Calculated properties

formula  space group  case  functional  result
Hf2TiCN2  I4/mmm  (001) surface, 13.7 Å film  PBE  surface energy per unit area 0.96 J/m²
Cs2AgYCl6  Fm-3m  Ba substituting for Y, 1 in 4  PBEsol  net μ_spin per cell 0.994 μ_B; maximum site-projected spin moment 0.150 μ_B
As2Ga2ScTa  F222  -  PBEsol  E_f -0.48 eV atom⁻¹
GeO2  P43212  (100) surface plane, 7.5 Å thick  PBEsol  surface energy per unit area 0.41 J/m²